First-principles data

Crystal; Space group; Theory; Volume [Å³ per atom]
monoclinic ordered Ta₀.₅Nb₀.₅V₅; C2/m, monoclinic; DFT-r2SCAN; 14.1